When Pt_i in amorphous Pd80Si20 (relaxed from the largest voids, site-averaged) is calculated with DFT-r2SCAN (remark: a learned potential made the glass), the Bader charge of Pt at its equilibrium site is -0.73 e, the atomic volume of Pt at its relaxed site from Bader analysis is 18.4 Å3, the magnetic moment on Pt at its relaxed site is 0 μ_B and the minimum interatomic distance to Pt at its resting site is 2.35 Å.